Simulation summary

* anatase TiO2 (101) (bulk I41/amd, free-standing slab, 6 cation layers), (2×1) surface supercell, unpassivated, 1 La_Ti + 1 F_O per 39 Å², dopants in the central layers: one-shot HSE06 on r2SCAN+rVV10 orbitals and geometries (remark: not checked against measurements; one-shot gaps come out too wide in this compound; the k-mesh can miss a band edge) E_vac − E_CBM at the surface with the higher vacuum level 4.11 eV, χ (surface with lower E_vac) 4.06 eV, theoretical band gap (counting any surface states) 4.19 eV